First-principles data

## MnPdCoNi5 (space group Pmm2)
r²SCAN results
theoretical E_g: 0.00 eV